Computed values

DFT-HSE06 gives K5UBr8 (I-4, tetragonal) a calculated Eg^dir of 3.51 eV.
DFT-HSE06 predicts that C3H7N11O2 (Cc, monoclinic) has a calculated energy band gap of 2.25 eV.
DFT-r2SCAN gives SrAu4Ga (Cmcm) an absorption cross section per unit volume of a small sphere in water from 400 to 700 nm of 25 μm²/μm³ and an absorption cross section per unit volume of a small sphere in water from 700 to 1350 nm of 3.2 μm²/μm³.
r²SCAN shifted to the HSE06 gap predicts that Cs3Ca2F7 (I4/mmm, tetragonal) has a direct absorption edge (α = 1 μm⁻¹) of 8.55 eV, a calculated energy difference ΔE (absorption onset minus band gap) of 0.20 eV, a direct absorption edge (α = 10 μm⁻¹) of 9.53 eV, an optical absorption coefficient for vertical transitions at a wavelength of 589 nm of 0.00 per μm and a η_max of an ideal 0.5 μm thick solar cell (direct transitions only) of 0.0 %.
r²SCAN shifted to the HSE06 gap predicts that La6CmO12 (R-3, rhombohedral) has a calculated energy difference ΔE (absorption onset minus band gap) of 0.11 eV, a direct absorption edge (α = 10 μm⁻¹) of 2.75 eV, an optical absorption coefficient for vertical transitions at a wavelength of 589 nm of 2.3 per μm and a η_max of an ideal 0.5 μm thick solar cell (direct transitions only) of 22.7 %.
DFT-r2SCAN predicts that Cu5Zn (Amm2, orthorhombic) has a ρλ product along the least favorable axis of 9.29 ×10⁻¹⁶ Ω m².
DFT-r2SCAN gives TbPd2Ge2 (I4/mmm, tetragonal) a shear modulus of 40.5 GPa, a Young's modulus E of 110 GPa, a Poisson ratio of 0.35, a ρ_calc of 9.44 g/cc, a bulk modulus of 123 GPa and a universal anisotropy of 0.34.
DFT-r2SCAN gives Zr4RhZn3 (P4/mmm, tetragonal) a width of the hyperbolic region of 0.00 eV and an average imaginary part of the interband relative permittivity (800–2500 nm) of 37.
r²SCAN+rVV10 gives RbK2YI6 (R3, rhombohedral) an avg. Bader vol. (Rb) of 29.8 Å³, an avg. Bader vol. (K) of 23.3 Å³, an avg. Bader vol. (Y) of 16.0 Å³ and an avg. Bader vol. (I) of 58.5 Å³.
DFT-r2SCAN gives Pd4AuZn5 (P4/mmm) an interband contribution to ε2 at 0.5 eV of 70, an interband contribution to ε2 at 0.75 eV of 31, an interband contribution to ε2 at 1 eV of 19, an interband contribution to ε2 at 1.25 eV of 10, an interband contribution to ε2 at 1.5 eV of 7.5 and an interband contribution to ε2 at 2 eV of 6.8.
DFT-r2SCAN gives KYSiS4 (P21, monoclinic) a bulk-to-shear modulus ratio of 1.66, a vl of 4.26 km/s, a speed of sound (transverse waves) of 2.46 km/s, an average sound speed v_avg of 2.73 km/s, a Debye temperature (ΘD) of 279 K and a κph,min of 0.60 W m-1 K-1.
DFT-r2SCAN predicts that AgGa6Al5 (C2/m, monoclinic) has a CIELAB lightness of 93, a CIE 1976 a* coordinate of -1, a b* coordinate in CIELAB colour space of -1 and a colour coordinate C* (CIELAB) of 2.